Calculated properties

Task: estimate the r2SCAN meta-GGA result for triclinic Cu4P3Se4 [P-1].
Answer: cell volume per atom 20 Å³/atom